Computed values

CaAgAs (101̄0) (P6̄2m) with a LiI (111) (Fm3̄m) overlayer | r2SCAN+rVV10 with HSE06 band edges | VBO (LiI relative to CaAgAs): -3.20 eV
BN [F-43m] | DD-r2SCANH | bandgap difference (lowest direct − fundamental, DD-r2SCANH): 4.89 eV
film of NiAl (111) (Pm3̄m) on CaSb₂O₆ (101̄1) (P3̄1m) | r2SCAN+rVV10 (remark: this method failed a lab check: work of separation) | work of separation per unit area: 2.33 J/m2
film of SrNbO₃ (010) (Pnma) on MgO (100) (Fm3̄m) | r2SCAN+rVV10 (remark: this method failed a lab check: work of separation) | work of separation per unit area: 2.21 J/m2